Simulation summary

Calculations on Ca2PdZrO6 [P21/m] with DFT-r2SCAN yield a ΔH_f of -2.62 eV per atom.